According to RPBE, Pd7B3 (10-10) (space group P6_3mc, No. 186) has a RPBE molecular adsorption energy of O2 of -1.20 eV.
At the RPBE level, the (10-11) surface of Pt3Zn2 (space group P-3m1) shows a RPBE molecular adsorption energy of O2 of -0.19 eV.